compound; space group; system; method; strong-absorption onset (α = 10 μm⁻¹) [eV]; 589 nm reflectivity [%]; index of refraction at 589 nm; k at 589 nm; index of refraction at 193 nm; k at 193 nm
C5H3ClN2O2; P1; external pressure of 4 GPa; DD-r²SCANH+SOC; 4.727; 10.07; 1.930; 0.000; 2.067; 0.533
SO3; P21/c; +3% biaxial strain in the (001) plane, other dimensions held; rev-vdW-DF2; 5.873; 7.528; 1.756; 0.000; 2.418; 0.398